Task: estimate the r2SCAN+rVV10 result for the etch step (*Si)2(*SiH)SiF + HF(g) + HF(g) → (*Si)2SiF2 + *SiH2 + HF(g) (HF breaking the Si-Si dimer bond, with a second HF as the proton's relay) on Si(100)-(2×1), with one H on each dimer atom (1.18 nm² cell).
Answer: interatomic Si-F distance in the activated complex (bond made by the reaction) 1.87 Å, interatomic F-H distance in the activated complex (bond made by the reaction) 1.04 Å, interatomic Si-H distance in the activated complex (bond made by the reaction) 2.09 Å, r‡(F-H), shorter of two cleaved bonds 1.28 Å, r‡(F-H), longer of two cleaved bonds 1.34 Å and Si-Si interatomic distance at the saddle point, a bond the reaction breaks 2.47 Å

Q: What does r2SCAN+rVV10 give for the etch step (*O)2SiF2 + COF2(g) → (*O)SiF3 + *OCOF (COF2 breaking the Si-O back bond; once the site has reacted with 1 HF) on noncrystalline SiO2 surface with 4.1 OH per 100 Å² (site: Si, initial bonds: F 1.57 Å, F 1.58 Å, O 1.59 Å, O 1.61 Å, bond broken: 1.61 Å, cell area: 1.45 nm²) (remark: one patch of a glass that a learned potential made; one site of one small amorphous model; the surface is metastable, as it has a lower form)?
A: The Si-F distance at the transition state (a bond that the reaction forms) is 1.92 Å, the O-C distance at the transition state (a bond that the reaction forms) is 1.66 Å, the scissile F–C bond length in the transition structure is 1.61 Å, the scissile Si–O bond length in the transition structure is 1.74 Å and the lower limit on the imaginary-mode frequency νi at the saddle point is 297 cm⁻¹.